Simulation summary

compound & symmetry & case & method & change in volume [%] \\
\hline
La2Ru2GeSi & P4mm & at 6 GPa & r²SCAN & -6.830 \\
AlHf$_{4}$N$_{4}$ & I4/m & 16 GPa & r²SCAN & -6.246 \\
Sn2Ge3S2Se3 & R3m & at 2 GPa & r²SCAN & -6.331 \\
La$_{3}$STe$_{2}$ & P-3m1 & 6 GPa & r²SCAN & -7.544 \\
Pb$_{4}$S$_{2}$SeTe & I-4m2 & 1 GPa & HSE06 & -1.892 \\
AlGaIn2P4 & P3m1 & under an applied pressure of 6 GPa & HSE06 & -6.511 \\
PtS$_{2}$Se$_{2}$Ti & P-3m1 & 6 GPa & r²SCAN+D3(BJ) & -10.90 \\
ZrMoN & P4/nmm & at 4 GPa & r²SCAN & -1.507 \\